DFT results

Formula, Case, Method, Remark, Solution energy (taking up wurtzite BeO and giving off monoclinic HfO2) [eV per Be], Magnitude of the change on doping in the vacuum-level step [eV]
"slab model of the tetragonal HfO₂ (101) surface (P42/nmc, free-standing, 6 cation layers)", "3.6 × 3.6 × 5.2 Å cell setting, adsorbate-free, 1 Hf-site Be dopant(s) and 1 vacant O site(s) per 45 Å² cell, dopants at mid-thickness", PBEsol on r2SCAN+rVV10 geometries, not checked against measurements; the doped film is only metastable, 2.817, 0.34